{"compound": "Al₂PNbO₈", "space_group": "Cmmm", "method": "HSE06 hybrid DFT", "computed smallest direct gap [eV]": 2.693}
{"compound": "TiGeO₄", "space_group": "I4̄m2", "system": "(110)-plane biaxial strain: -1.2%", "method": "HISS", "computed smallest direct gap [eV]": 5.192, "energy relative to the unstrained cell [meV/atom]": 3.006, "mean in-plane stress, positive in tension [GPa]": -3.775}
{"compound": "Al₄P₃As", "space_group": "P4̄m2", "system": "-1.6% [100] uniaxial strain", "method": "HSE06 hybrid DFT", "computed smallest direct gap [eV]": 2.119}
{"compound": "ZrRhBi", "space_group": "F-43m", "method": "DFT-LDA", "computed smallest direct gap [eV]": 1.008}
{"compound": "Mg₂SrP₂O₈", "space_group": "P3̄", "method": "RS-DDH", "computed smallest direct gap [eV]": 8.980}
{"compound": "AlGa₂BAs₄", "space_group": "I4̄2m", "method": "DD-r2SCANH", "computed smallest direct gap [eV]": 1.781}
{"compound": "AuCs₂As", "space_group": "Cmcm", "system": "8 GPa", "method": "HSE06 hybrid DFT", "computed smallest direct gap [eV]": 1.221}
{"compound": "GaPS₂TeSe", "space_group": "P1", "system": "using the AlPS₂TeSe cell parameters", "method": "HSE06 hybrid DFT", "computed smallest direct gap [eV]": 2.548}